{"formula": "orthorhombic LiAuAsCl", "sg": "Pmmn, no. 59", "xc": "DFT-PBEsol", "remark": "doubtful: the k-mesh, or the interpolation on it, may be too coarse", "D(E) averaged from about 0.2 eV below to about 0.2 eV above E_F [states/eV per atom]": 0.164}
{"formula": "monoclinic PdIr3GeSi3", "sg": "Pm, no. 6", "case": "on the lattice of PdNi3GeSi3", "xc": "DFT-r2SCAN", "D(E) averaged from about 0.2 eV below to about 0.2 eV above E_F [states/eV per atom]": 0.269}
{"formula": "SnGeSi", "sg": "P3m1", "case": "-2% uniaxial strain along [11-20]", "xc": "PBE+D3(BJ)", "D(E) averaged from about 0.2 eV below to about 0.2 eV above E_F [states/eV per atom]": 0.042, "E_strained − E_unstrained [meV/atom]": 3.046, "σ_uniaxial (tensile > 0) [GPa]": -1.894}
{"formula": "orthorhombic PtPdSnSi (platinum palladium tin silicide)", "sg": "Pmc21, no. 26", "xc": "DFT-PBE", "D(E) averaged from about 0.2 eV below to about 0.2 eV above E_F [states/eV per atom]": 0.243}
{"formula": "tetragonal TiTaO4 (titanium tantalum oxide)", "sg": "P-4m2, no. 115", "case": "at 16 GPa", "xc": "RPBE", "D(E) averaged from about 0.2 eV below to about 0.2 eV above E_F [states/eV per atom]": 0.693, "spin polarization ratio near the Fermi energy [%]": 85.03, "largest single-site spin moment (m_max) [μB]": 0.560}
{"formula": "L12 Mg3Sn", "xc": "DFT-r2SCAN", "D(E) averaged from about 0.2 eV below to about 0.2 eV above E_F [states/eV per atom]": 0.374, "average Fermi velocity [10⁵ m/s]": 9.711, "Hill shear modulus [GPa]": 29.21, "Young's modulus (Voigt–Reuss–Hill average) [GPa]": 73.06, "c11 [GPa]": 92.67, "c12 [GPa]": 26.90}
{"formula": "Fe2Co4InSb", "sg": "R-3m", "case": "+4.5% shear strain between [11-20] and [1-100]", "xc": "DFT-PBE", "remark": "doubtful", "D(E) averaged from about 0.2 eV below to about 0.2 eV above E_F [states/eV per atom]": 0.701, "spin polarization ratio near the Fermi energy [%]": -49.55}
{"formula": "trigonal MnHgSSe", "sg": "P3m1, no. 156", "case": "at 1 GPa", "xc": "DFT-PBEsol", "remark": "doubtful", "D(E) averaged from about 0.2 eV below to about 0.2 eV above E_F [states/eV per atom]": 0.097, "spin polarization ratio near the Fermi energy [%]": 3.45}
{"formula": "rhombohedral LiHN2O6", "sg": "R32, no. 155", "xc": "DFT-PBE", "remark": "doubtful", "D(E) averaged from about 0.2 eV below to about 0.2 eV above E_F [states/eV per atom]": 0.483}
{"formula": "cubic intermetallic SnAg2Ga", "sg": "Fm-3m, no. 225", "case": "at 12 GPa", "xc": "DFT (LDA)", "D(E) averaged from about 0.2 eV below to about 0.2 eV above E_F [states/eV per atom]": 0.378, "average Fermi velocity [10⁵ m/s]": 12.45}
{"formula": "wurtzite indium bismuthide", "xc": "DFT-r2SCAN", "remark": "doubtful", "D(E) averaged from about 0.2 eV below to about 0.2 eV above E_F [states/eV per atom]": 0.030}
{"formula": "hexagonal ZrTiN2 (zirconium titanium nitride)", "sg": "P-6m2, no. 187", "case": "+1.5% biaxial strain in the (0001) plane", "xc": "DFT-r2SCAN", "D(E) averaged from about 0.2 eV below to about 0.2 eV above E_F [states/eV per atom]": 0.268, "E_strained − E_unstrained [meV/atom]": 8.868, "half-trace of the in-plane stress tensor (compression negative) [GPa]": 9.031}